Computed values

PBE0-D3(BJ) gives gaseous CH3N(CH3)CHCH2 a permanent electric dipole moment of 1.58 D, a HOMO energy level of -5.69 eV, a theoretical HOMO–LUMO energy gap of 5.49 eV, a zero-point vibration energy of 329.9 kJ/mol and a S⦵ at 298 K of 325 J/(mol K).
scalar-relativistic r2SCAN predicts that a neutral Ca atom interacting with a neutral I atom in vacuum (lowest electronic state found, classical scattering, repulsive part of the potential, Ca projectile on a stationary I target, lab-frame energy) (remark: not checked against measurements) has a stopping cross section due to elastic nuclear collisions at 132 eV of 245 eV Å², a stopping cross section due to elastic nuclear collisions at 395 eV of 429 eV Å², a stopping cross section due to elastic nuclear collisions at 1316 eV of 706 eV Å² and a stopping cross section due to elastic nuclear collisions at 3947 eV of 1050 eV Å².
transition-state theory on r2SCAN+rVV10 gives the reaction SiMe2(NMe2)2 → SiMe2(NMe2)* + NMe2* (SiMe2(NMe2)2 = bis(dimethylamino)dimethylsilane) on a-Al₂O₃ (7.2 OH/nm²) (A = 1.11 nm², P = 10 Pa) (remark: this method missed its lab check on sticking probabilities; a product has no bond to the surface, and might desorb; one patch of a glass that a learned potential made; other bonds change too; the product can fall back, so it assumes a further step that takes 1 s; the saddle covers only part of the step; the slab has a lower form; with estimated vibrations) a log10 of net reaction events per site per second at 150 °C, disregarding competing reactions of -9.4, a log10 of net reaction events per site per second at 250 °C, disregarding competing reactions of -8.7, a log10 of net reaction events per site per second at 350 °C, disregarding competing reactions of -8.1 and a log10 of net reaction events per site per second at 450 °C, disregarding competing reactions of -8.6.
r2SCAN+rVV10//rev-vdW-DF2 gives the reaction SiF3I* → SiF2I* + F* on Si-terminated tetragonal MoSi2(112) (remark: not checked against measurements) a surface reaction energy ΔE, each adsorbate in its own cell of -1.18 eV.
r2SCAN+rVV10 gives a free-standing (100) film of 6 cation layers cut from monoclinic (P21/c) Hf0.5Zr0.5O2 (Hf and Zr in alternate planes, with 2 × (O replaced by 2 F) on each face per 27 Å² cell) (remark: not checked against measurements; the k-mesh can miss a band edge) an E_vac − E_VBM averaged over both surfaces of 7.35 eV, an electron affinity averaged over both surfaces of 3.22 eV and a theoretical E_gap (counting any surface states) of 4.13 eV.
rev-vdW-DF2 predicts that ethylbenzene-covered Mo(110) (1.12 nm² cell, PhEt: ethylbenzene) (remark: not checked against measurements) has an E_ads per adsorbate at 0.9 nm⁻² (average, negative = bound) of -2.65 eV, an E_ads per adsorbate at 1.8 nm⁻² (average, negative = bound) of -2.56 eV and an E_ads per adsorbate at 2.7 nm⁻² (average, negative = bound) of -2.09 eV.
rev-vdW-DF2 predicts that a single Al-for-Rh substitution 0.8 Å deep in Si-terminated RhSi(011) (MnP prototype) (lattice constants ordered b < a < c) has an Al height above the topmost atoms of the clean surface of -0.78 angstrom, a distance of Al from the ideal lattice position of 0.22 angstrom, a d_min(Al–Si) of 2.49 angstrom, a d_min(Al–Rh) of 2.67 angstrom, an atoms-in-molecules (AIM) charge of aluminum of 1.76 e and a greatest distance moved by a host atom of 0.34 angstrom.
optB88-vdW//rev-vdW-DF2 gives the reaction CH₃* + O* → CH₂* + OH* on the Ir(211) surface (remark: the same calculation in rev-vdW-DF2 missed its lab check) a barrier height from the separately adsorbed reactants of 1.53 eV.
r2SCAN+rVV10 gives SiPh(OMe)3 adsorbed on bare Cu(111) (coverage 0.67 per nm², intact) a distortion energy of the surface on adsorption of 0.08 eV, a molecular deformation energy on adsorption of 0.15 eV, an E_int between the deformed adsorbate and surface of -1.72 eV and a non-local dispersion part of the adsorption energy of -0.99 eV.
B3LYP-D4/C-PCM gives the intermediate in the aqueous cleavage of the Si-O bond of SiH(OH)2-OSiH3 (a cluster model of hydrogen silsesquioxane) by OH⁻ (3 further explicit waters, etchant at 1 mol/L, associative path; at this point: adduct) a Si–O distance to the leaving group of 1.778 angstrom.
r²SCAN predicts that a Zn atom (bonded to 4 O and 1 H; to 4 O without the defect; 1.84 Å from the defect) at an O vacancy holding one H (charge +1; as H on metal; the missing O was bonded to 1 In, 1 Ga and 2 Zn; nearest metals Ga at 1.9 Å, Zn at 2.0 Å, In at 2.1 Å, Zn at 2.6 Å and Ga at 3.5 Å) in a-InGaZnO₄ obtained at a quenching rate of 270 K ps⁻¹ (remark: such values missed their lab check; a learned potential made the glass) has a ⁶⁷Zn quadrupole coupling constant (C_Q) of -13.4 MHz and a quadrupolar asymmetry of 0.50.
r2SCAN + Boltzmann transport with a constant mean free path predicts that Sr3Al2Sn2 in Immm (r2SCAN structure, axes a < b < c) (remark: not checked against measurements) has an orbital magnetoresistance with the field perpendicular to the current (three-axis average, field × mean free path = 100 T nm) of 0.64 %, an orbital magnetoresistance with the field perpendicular to the current (three-axis average, field × mean free path = 1000 T nm) of 33 %, a longitudinal Lorentz-force magnetoresistance Δρ/ρ0 (three-axis mean, B × mean free path = 100 T nm) of 0.25 % and a longitudinal Lorentz-force magnetoresistance Δρ/ρ0 (three-axis mean, B × mean free path = 1000 T nm) of 9.8 %.
HSE predicts that Ta on Si's site in diamond cubic Si in Fd-3m (charge -1, spin 1, about Td symmetry, nucleus: Si with 4 Si at 2.34 to 2.36 Å, 3.89 Å from the atom with the most spin, mean of 12 alike) (remark: the isotropic part lacks core polarization) has a ²⁹Si Fermi contact term of -26.1 MHz and an anisotropic ²⁹Si hyperfine constant b (A∥ = a + 2b) of -0.70 MHz.
HISS predicts that Y(Al)–V(Al) in AlN (aluminum nitride) (spin magnetic moments of 1 and 0 μB in charge states -2 and -3, respectively, metastable in charge state -3) has a ΔQ (-2/-3) of 2.25 amu^½ Å and a maximum displacement of any atom between the q = -2 and q = -3 geometries of 0.32 angstrom.
transition-state theory on optB88-vdW//r2SCAN+rVV10 (no better than guessing on published processes) predicts that the initial uptake of tricarbonyl(trimethylenemethane)ruthenium after the inhibitor (dimethylamino)trimethylsilane (100 Pa; a layer with a one-molecule gap in each cell wherever it stays) on disordered RuO2 layer on Ru(0001), with 3.8 OH per nm² (a model of ruthenium's native oxide) versus amorphous SiO2 with 4.1 OH per nm² (precursor gas at 10 Pa) (remark: r2SCAN+rVV10 missed its lab check on sticking probabilities; first steps on ideal surfaces, not a film's selectivity; one patch of a glass that a learned potential made; the reference surface relaxed to a lower form; the slab has a lower form; this approach missed its lab check on selectivity; uptake on SiO2 is rough; uptake on oxidised Ru is rough) has a log₁₀ of the uptake-rate ratio of oxidized Ru to SiO₂ at 150 °C of 5.7.
optB88-vdW//rev-vdW-DF2 gives SiH4 adsorbed on Ru/Si-terminated CsCl-type RuSi(110) (remark: the same calculation in rev-vdW-DF2 missed its lab check; some starts fell apart, so it may be short-lived) a surface binding energy of the adsorbate, Eb (negative if bound) of -1.37 eV.
HSE06 (partly with r2SCAN force constants) + T-matrix and Boltzmann transport predicts that a Cuᵢ center in ZnO (zinc oxide) (defect charge +1, concentration 1e20 cm⁻³, carrier-phonon scattering not included) (remark: the same calculation in r2SCAN missed its lab check on dopants that give free carriers; the defect's scattering is probably a little low) has a 300 K lattice thermal conductivity k⊥c of 32.4 W/(m·K) and a lattice contribution to the thermal conductivity in the c direction at 300 K of 33.9 W/(m·K).
PBE0-D3(BJ)//ωB97X-D3(BJ) gives the gas-phase dissociative ionization e⁻ + SnMe3(OSiH3) → SnMe2(OSiH3)⁺ + CH3 + 2 e⁻ (remark: not checked against measurements) a thermochemical threshold at 0 K of 9.55 eV.
B2GP-PLYP-D3(BJ)//ωB97X-D3(BJ) gives the gas-phase dissociative electron attachment e⁻ + SnEt2Cl2 → SnEt2Cl⁻ + Cl (remark: not checked against measurements) a thermochemical threshold at 0 K of 1.75 eV.
harmonic transition-state theory on rev-vdW-DF2 gives the reaction cyclo[CCHCH(O)CHCHCH]* → CHCCHCHCHCHO* on Ru(0001) (remark: this method missed its lab check on barriers) a log₁₀ of the forward rate constant kf (s⁻¹) at 200 °C of 5.3, a log₁₀ of the forward rate constant kf (s⁻¹) at 300 °C of 6.8, a log₁₀ of the forward rate constant kf (s⁻¹) at 400 °C of 7.8 and a log10 kr (s⁻¹) for the reverse reaction at 300 °C of -0.3.
scalar-relativistic LDA gives an isolated pair of neutral Sb and Lu atoms (lowest electronic state found, head-on collision, by centre-of-mass energy) (remark: not checked against measurements) a turning-point distance for a collision energy of 1 eV of 2.004 angstrom, a turning-point distance for a collision energy of 3 eV of 1.923 angstrom, a turning-point distance for a collision energy of 10 eV of 1.750 angstrom, a turning-point distance for a collision energy of 30 eV of 1.518 angstrom, a turning-point distance for a collision energy of 100 eV of 1.236 angstrom and a turning-point distance for a collision energy of 300 eV of 0.977 angstrom.
RPBE ΔSCF on r2SCAN+rVV10 geometries gives an N atom (in C2H6NSn; bonded to 2 C and Sn) of reacted Sn(NMe2)4 (split into C2H6NSn (on Si and Ti), 2 × C2H6N (on Ti) and C2H6N (on Si)) on bare C54-TiSi2(001) (coverage 0.64 per nm²) (remark: not checked against measurements; the thin slab distorts; the surface is metastable, as it has a lower form; other products may be lower) a vacuum-referenced N 1s binding-energy shift (using the adsorbate-free surface work function) relative to N bonded to 2 C and Sn in gaseous Sn(NMe2)4 of -1.89 eV.
rev-vdW-DF2 predicts that Al* on Al/Ru-terminated RuAl(110) (simulation cell of 1.01 nm² in the surface plane) has an eΦ at an adsorbate coverage of 7.9 per nm² of 4.12 eV, a Bader net charge per adsorbed species (mean) at 7.9/nm² of 0.88 e, an eΦ at an adsorbate coverage of 8.9 per nm² of 4.28 eV, a Bader net charge per adsorbed species (mean) at 8.9/nm² of 0.81 e, an eΦ at an adsorbate coverage of 9.9 per nm² of 4.38 eV and a Bader net charge per adsorbed species (mean) at 9.9/nm² of 0.73 e.
r2SCAN+rVV10 gives one Na atom on free-standing monolayer h-BN with a divacancy (at the transition state for passing through) a sheet distortion energy (E_dist) of 0.88 eV.
HSE06 on r2SCAN+rVV10 geometries gives AbA-BcB-AbA-CaC-AcA-stacked 5-layer MoS₂ (stacking written from the bottom layer up, anion sites capitalized) (remark: not checked against measurements) an Ev(Γ) vs. top-surface vacuum level of -5.693 eV, a proportion of the valence-band-edge state localised in layer 1 from the bottom of 10 %, a proportion of the valence-band-edge state localised in layer 2 from the bottom of 40 %, a proportion of the valence-band-edge state localised in layer 3 from the bottom of 36 %, a proportion of the valence-band-edge state localised in layer 4 from the bottom of 13 % and a proportion of the valence-band-edge state localised in layer 5 from the bottom of 2 %.
RPBE + transition-state theory with r2SCAN vibrations predicts that HfAl intermetallic in Cmcm (no deviation from stoichiometry) (remark: the same calculation in r2SCAN missed its lab check on diffusion in compounds; a lower path may exist) has an Ea(Df.u., ∥ a, 300 °C) for net transport of whole formula units, non-tracer of 4.24 eV, a lg(D∥a/(cm²/s)) for net, non-tracer transport of complete formula units, T = 100 °C of -56.9, a lg(D∥a/(cm²/s)) for net, non-tracer transport of complete formula units, T = 300 °C of -36.9 and a lg(D∥a/(cm²/s)) for net, non-tracer transport of complete formula units, T = 400 °C of -31.3.
LAK predicts that beta′-AgZn in Pm-3m (remark: not checked against measurements) has a ρ₀λ product (constant mean free path approximation) of 8.22 ×10⁻¹⁶ Ω m².
PBE0-D3(BJ)//ωB97X-D3(BJ) predicts that the gas-phase dissociative electron attachment e⁻ + Ni(C2Me2)(CO)3 → Ni(C2Me2)(CO)2⁻ + CO (C2Me2: 2-butyne) (remark: not checked against measurements; the double hybrid and the other functionals disagree) has a thermochemical threshold at 0 K of 0.28 eV.
r2SCAN+rVV10 predicts that a 3-atom Au cluster on bare NiSi(010), in the setting Pnma, whose b is the shortest axis (lowest form found, including any reaction with the surface) (remark: may include a change of the surface itself; it reacts with the surface, and a lower structure may well be missing; the thin slab distorts; the surface is metastable, as it has a lower form) has a closest Au···Au contact within the cluster of 2.79 angstrom, a min. distance to a surface silicon atom of 2.38 angstrom, a net Bader charge of the cluster of -1.86 e, a net spin magnetisation of the cluster by Hirshfeld partitioning of 0.0 μ_B and an adhesion energy relative to the free cluster frozen in its supported geometry (positive = bound) of 9.72 eV.
ωB97M-V//ωB97X-D3(BJ) predicts that gaseous MoOCl2 has a 2S + 1 of the lowest-energy spin state of 3.
ωB97M-V/SMD//B3LYP-D4 predicts that the intermediate in the aqueous oxidation of the Ge-H bond of Ge(OH)3-H by HO2⁻ (3 further explicit waters, etchant at 1 mol/L, multistep oxidation; at this point: adduct) has a bond order (Wiberg) of the Ge–H linkage to the departing fragment of 0.84, a q_IAO(central Ge) of 1.44 e and a net atomic charge of the leaving H from IAO population analysis of -0.16 e.
r2SCAN with semicore states predicts that an In atom (bonded to 5 O at 2.07 to 2.27 Å) in amorphous In-Ga mixed oxide with a molar In-to-Ga ratio of 3:1 (pristine, quenched model 2) (remark: such values missed their lab check, which had only other elements; a learned potential made the glass) has a QCC C_Q for In-115 of -177 MHz.